Relaxed structures from a DFT study of the reaction TiCpCl3* → TiCl3* + (Cp)* on Al-terminated Al3Ti(110) precovered with 5.0 C2H5 per nm²

They can include metastable forms and reference structures, such as a clean host or a free molecule. Learned potentials proposed many of the starting structures, and made any amorphous part.

A slab (Al66C14H35Ti18), relaxed in rev-vdW-DF2 with the first 48 atoms held:
133
Lattice="10.842 0 0 -2.7105 12.9145 0 0 0 30" pbc="T T F"
Al 1.355 2.152 6
Al 4.066 2.152 6
Al 6.776 2.152 6
Al 9.487 2.152 6
Al -1.355 6.457 6
Al 1.355 6.457 6
Al 4.066 6.457 6
Al 6.776 6.457 6
Al -1.355 10.762 6
Al 1.355 10.762 6
Al 4.066 10.762 6
Al 6.776 10.762 6
Al 0 0 7.355
Ti 2.711 0 7.355
Al 5.421 0 7.355
Ti 8.132 0 7.355
Ti 0 4.305 7.355
Al 2.71 4.305 7.355
Ti 5.421 4.305 7.355
Al 8.132 4.305 7.355
Al 0 8.61 7.355
Ti 2.711 8.61 7.355
Al 5.421 8.61 7.355
Ti 8.131 8.61 7.355
Al 1.355 2.152 8.71
Al 4.066 2.152 8.71
Al 6.776 2.152 8.71
Al 9.487 2.152 8.71
Al -1.355 6.457 8.71
Al 1.355 6.457 8.71
Al 4.066 6.457 8.71
Al 6.776 6.457 8.71
Al -1.355 10.762 8.71
Al 1.355 10.762 8.71
Al 4.066 10.762 8.71
Al 6.776 10.762 8.71
Ti 0 0 10.066
Al 2.711 0 10.066
Ti 5.421 0 10.066
Al 8.132 0 10.066
Al 0 4.305 10.066
Ti 2.71 4.305 10.066
Al 5.421 4.305 10.066
Ti 8.132 4.305 10.066
Ti 0 8.61 10.066
Al 2.711 8.61 10.066
Ti 5.421 8.61 10.066
Al 8.131 8.61 10.066
Al 1.348 2.149 11.296
Al -1.347 6.455 11.29
Al 4.056 10.761 11.346
Al 6.772 2.152 11.357
Al 4.075 6.476 11.447
Al 1.357 10.771 11.36
Al 9.498 2.131 11.491
Al 4.043 2.18 11.491
Al 6.802 6.434 11.453
Al 1.35 6.475 11.462
Al 6.755 10.735 11.467
Al -1.358 10.758 11.451
Ti 0.007 4.312 12.726
Ti 5.441 4.318 12.748
Ti 2.711 8.641 12.72
Ti 8.15 8.591 12.732
Ti -0.014 12.906 12.744
Ti 5.379 12.905 12.757
Al 8.155 4.263 12.917
Al 5.438 8.559 12.939
Al 0.009 8.663 12.917
Al 5.384 0.079 12.981
Al 2.727 4.402 13.032
Al 8.1 12.808 13.041
Al 1.352 2.154 13.856
Al -1.333 6.474 13.857
Al 6.777 2.172 13.982
Al 1.384 10.785 13.984
Al 4.028 10.766 13.953
Al 9.474 2.109 14.322
Al 4.068 2.207 14.312
Al 6.839 6.426 14.26
Al 1.328 6.537 14.273
Al 4.079 6.491 14.276
Al -1.327 10.713 14.307
Al 6.723 10.696 14.299
H 8.226 5.11 15.933
C 7.403 5.821 16.132
C 0.809 6.733 16.235
C 4.271 7.018 16.24
H 5.287 9.8 16.245
C 6.266 10.314 16.248
C 9.923 2.039 16.302
C 3.748 2.27 16.312
H -0.011 7.473 16.265
H 5.269 7.474 16.334
C -1.012 10.541 16.313
H 10.323 1.017 16.425
H 3.562 7.854 16.374
H -0.279 9.722 16.435
H -0.077 2.723 16.496
H 3.364 3.286 16.51
H -0.509 4.999 16.461
H 6.58 5.197 16.516
H 2.929 1.574 16.555
H 6.985 9.559 16.606
H 0.455 12.146 16.598
H 1.65 7.21 16.762
H 8.61 7.535 16.788
H -1.941 10.185 16.783
H 5.525 12.291 16.816
H 1.167 4.672 16.901
C 0.38 5.444 16.937
H -1.216 12.648 16.884
H 5.38 0.97 16.983
H 5.785 2.696 16.987
C -0.512 11.809 17.008
H 7.944 1.614 17.136
C 4.973 1.976 17.179
H 8.408 3.321 17.232
H 4.734 5.087 17.177
C 7.84 6.848 17.177
C 6.217 11.517 17.188
C 8.794 2.292 17.303
H 3.048 5.574 17.343
C 4.076 5.957 17.323
H 7.204 11.991 17.297
H 6.998 7.469 17.518
H 0.133 5.612 18
H 8.263 6.358 18.071
H -0.374 11.657 18.093
H 5.879 11.233 18.199
H 4.74 2.028 18.257
H 9.133 2.142 18.343
H 4.293 6.361 18.327
